{"formula": "KSbS2", "sg": "C2/c", "case": "(11-1) surface", "xc": "r²SCAN+rVV10", "remark": "perhaps lowered by a distortion", "E_surf [J m-2]": 0.3}
{"formula": "Nb5Ni2B5", "sg": "Cmcm", "case": "(021) surface, no spin", "xc": "r²SCAN", "E_surf [J m-2]": 3.2}
{"formula": "Cd2ZnGaSi2As5S", "sg": "No. 1", "case": "(100) facet", "xc": "r²SCAN", "E_surf [J m-2]": 0.5}
{"formula": "ordered MgSe0.5S0.5", "sg": "No. 115", "case": "(112) facet", "xc": "r²SCAN", "E_surf [J m-2]": 0.6}